Computed values

As₃In₈Sb₅ in C222, no. 21, -1.6% uniaxial strain along [100] / DFT-r2SCAN / density of states N(E) averaged over approximately E_F ± 0.4 eV 0.401 states/eV per atom / stress along the uniaxial loading direction (positive for tension) -1.097 GPa